Simulation summary

Q: What does HSE06 give for BaN₂Sn (P4/nmm)?
A: The formation energy per atom is -0.2 eV/atom.